DFT results

formula, symmetry, case, functional, remark, result
GeSi3C3Sn, "P1, #1", "P(C) (site 6 of 6), 1 of 12 replaced", HISS, -, DOS near E_F (about ±0.4 eV) 0.125 states/eV per atom
sudovikovite (platinum diselenide), -, "Al(Pt), 1 of 9 replaced", vdW-DF-cx, -, DOS near E_F (about ±0.4 eV) 0.220 states/eV per atom
Hf6PtAl2, "P-62m, #189", "Zn(Al), 1 of 6 replaced", r²SCAN, -, DOS near E_F (about ±0.4 eV) 0.833 states/eV per atom
BaMnAl3, Pm-3m, "neutral Al vacancy, 40-atom cell", PBEsol+SOC, -, DOS near E_F (about ±0.4 eV) 0.494 states/eV per atom; largest orbital moment magnitude on any atom 0.023 μB
Au8In3, "C2/m, #12", "H(i)⁰, cell size N_atoms = 33", TM, -, DOS near E_F (about ±0.4 eV) 0.283 states/eV per atom
Ga4AlN4P, "Imm2, #44", -, HSE, -, DOS near E_F (about ±0.4 eV) 0.023 states/eV per atom
NbAsSe5, -, "Ta(Nb) in a sheet, 1 of 4 replaced", HSE12s, -, DOS near E_F (about ±0.4 eV) 0.289 states/eV per atom
NaLiTiCrSe4, P2/m, -, r²SCAN, -, DOS near E_F (about ±0.4 eV) 0.331 states/eV per atom; spin polarization ratio near the Fermi energy 98.20 %; maximum site-projected spin moment 3.256 μB
VPd9Zn2, P4/mmm, "neutral V-on-Zn antisite, 48-atom cell", r2SCAN+SOC, -, DOS near E_F (about ±0.4 eV) 0.788 states/eV per atom
Cs2TcFCl5, "I4mm, #107", -, optB88-vdW, "doubtful: the average over energy may be far from the value at the Fermi level itself, and can even change the other way", DOS near E_F (about ±0.4 eV) 0.906 states/eV per atom
La2Zn4Al3Si, "C222, #21", -, HSE, -, DOS near E_F (about ±0.4 eV) 0.229 states/eV per atom
Pd5HgP, P4/mmm, "Zn substituting for Hg, 1 in 4", vdW-DF3-opt1, -, DOS near E_F (about ±0.4 eV) 0.431 states/eV per atom
NbSi2C3, "Cm, #8", -, r²SCAN, -, DOS near E_F (about ±0.4 eV) 0.367 states/eV per atom
Ba2Pt6BSb, "R-3m, #166", "V(Ba)⁰, cell size N_atoms = 30", HSE, -, DOS near E_F (about ±0.4 eV) 0.365 states/eV per atom
Mg7In2Ga2, "C2/m, #12", -, WC, -, DOS near E_F (about ±0.4 eV) 0.350 states/eV per atom
A15 Ta3Au, Pm-3n, -, r2SCAN+rVV10, -, DOS near E_F (about ±0.4 eV) 1.070 states/eV per atom
Ti4CrN5, "R-3m, #166", "O(N) (site 3 of 3), 20% O doping", MVS, -, DOS near E_F (about ±0.4 eV) 0.372 states/eV per atom; spin polarization ratio near the Fermi energy 3.25 %; M_tot per cell 2.969 μB; maximum site-projected spin moment 2.789 μB
Ca2Mg3Au2Ga, "Cm, #8", -, GGA-PBEsol, -, DOS near E_F (about ±0.4 eV) 0.483 states/eV per atom
Cu3SbSe4, "P-43m, #215", "V(Sb)⁰, cell size N_atoms = 32", HSE, -, DOS near E_F (about ±0.4 eV) 0.433 states/eV per atom
CoPt9Pd2, P4/mmm, "Ru substituting for Co, 1 in 4", GGA-PBEsol, not the ground state, DOS near E_F (about ±0.4 eV) 1.429 states/eV per atom; spin polarization ratio near the Fermi energy -10.22 %; maximum site-projected spin moment 2.106 μB
Ba3Hf2BiO9, "P-3, #147", -, optB88-vdW, "doubtful: the average over energy may be far from the value at the Fermi level itself, and can even change the other way", DOS near E_F (about ±0.4 eV) 0.180 states/eV per atom
Ti4AuN3, P63/mmc, "Cl substituting for N (site 1 of 2), 4.17% Cl", r2SCAN+SOC, -, DOS near E_F (about ±0.4 eV) 0.449 states/eV per atom
La2Cu2O5, "Pbam, #55", "Zn(Cu), 1 of 8 replaced", GGA-PBEsol, -, DOS near E_F (about ±0.4 eV) 0.232 states/eV per atom
A15 niobium-germanium, "Pm-3n, #223", "Ge-site vanadium, 1 of 8 replaced", r²SCAN, -, DOS near E_F (about ±0.4 eV) 0.951 states/eV per atom
PtAg5, "P4/mmm, #123", "V(Ag)⁰ (site 2 of 3), cell size N_atoms = 24", HSE, -, DOS near E_F (about ±0.4 eV) 0.278 states/eV per atom
Ca2TiNi3As4, C222, "Sb substituting for As (site 2 of 3), 1 in 12", HSE, -, DOS near E_F (about ±0.4 eV) 0.339 states/eV per atom
Cu3AsS4, "P-43m, #215", "Au(As), 1 of 4 replaced", GGA-PBEsol, -, DOS near E_F (about ±0.4 eV) 0.508 states/eV per atom
MgYZn, "P31m, #157", -, DFT-LDA, -, DOS near E_F (about ±0.4 eV) 0.754 states/eV per atom
niobium gallium carbide MAX phase, -, -, HSEsol, -, DOS near E_F (about ±0.4 eV) 0.308 states/eV per atom
IrCu3, "P6_3/mmc, #194", -, optB88-vdW, -, DOS near E_F (about ±0.4 eV) 0.881 states/eV per atom
tungsten, -, "Ta(W), 1 of 32 replaced", HSE, -, DOS near E_F (about ±0.4 eV) 0.303 states/eV per atom
Ti6VMoC4, R3m, "neutral V interstitial, 24-atom cell", HSE12s, -, DOS near E_F (about ±0.4 eV) 0.459 states/eV per atom